## Y₆GaTe₃S₂(1 1 1̄) (space group C2/m)
r²SCAN+rVV10 results
surface energy per unit area: 1.0 J/m^2

## K₂CuP(1 1 0) (space group Cmcm)
r²SCAN+rVV10 results
surface energy per unit area: 0.5 J/m^2

## Ca₆PbO₈(2 1 0) (space group Fm3̄m)
DFT-r2SCAN results
surface energy per unit area: 1.2 J/m^2

## Zr3P (space group P42/n), (210) surface
DFT-PBEsol results
surface energy per unit area: 2.0 J/m^2

## Rb4MgBr6 (space group R-3c), (01-11) surface
r²SCAN+rVV10 results
surface energy per unit area: 0.3 J/m^2

## HfTi2O (space group Cmmm), (130) surface
r²SCAN+rVV10 results
surface energy per unit area: 2.6 J/m^2

## MgVO₃(0 1 0) (space group Cmcm)
DFT-r2SCAN results
surface energy per unit area: 0.9 J/m^2

## Zr₂Ge(2 1 1) (space group I4/mcm)
DFT (LDA) results
surface energy per unit area: 2.1 J/m^2

## NbCoRu (space group Imma), (110) surface
DFT-r2SCAN results
surface energy per unit area: 2.7 J/m^2

## Lu₇Pd₂Te₂(0 1 1) (space group Imm2)
DFT-r2SCAN results
surface energy per unit area: 0.8 J/m^2

## Ti₃O(0001) (space group P3̄1c)
DFT-r2SCAN results
surface energy per unit area: 2.0 J/m^2

## Cs₂ZnSnTe₄(1 1 0) (space group I4̄2m)
DFT-r2SCAN results
surface energy per unit area: 0.1 J/m^2

## V5GeSi2 (space group Fmmm), (113) surface
DFT-r2SCAN results
surface energy per unit area: 2.4 J/m^2

## LiAlTiO4 (space group Imma), (110) surface
DFT-r2SCAN results
surface energy per unit area: 1.1 J/m^2

## SrAu2Ga2 (space group P4/nmm), (100) surface
DFT-r2SCAN results
surface energy per unit area: 0.9 J/m^2

## PdTe(1 1 1) (space group P4₂/m)
r²SCAN+rVV10 results
surface energy per unit area: 0.7 J/m^2

## Ga₂Se₅(0 0 1) (space group C2)
r²SCAN+rVV10 results
surface energy per unit area: 0.2 J/m^2

## AuCu3-type MgPd₃(1 1 0)
DFT-r2SCAN results
surface energy per unit area: 1.6 J/m^2

## CuGa₅Se₈(2 0 1̄) (space group C2)
DFT-r2SCAN results
surface energy per unit area: 0.4 J/m^2

## Bi8In4Nb3TcO28 (space group P1), (001) surface
DFT-r2SCAN results
remark: may be polar
surface energy per unit area: 0.9 J/m^2

## hexagonal Laves phase ScRu₂(213̄0)
r²SCAN+rVV10 results
surface energy per unit area: 2.7 J/m^2

## Y₃AlC(1 0 0) (space group Pm3̄m)
r²SCAN+rVV10 results
surface energy per unit area: 1.4 J/m^2

## pyrochlore Cd₂Ta₂O₇(1 1 1)
DFT-r2SCAN results
surface energy per unit area: 1.4 J/m^2

## WC-type VN(112̄1)
DFT-r2SCAN results
surface energy per unit area: 3.6 J/m^2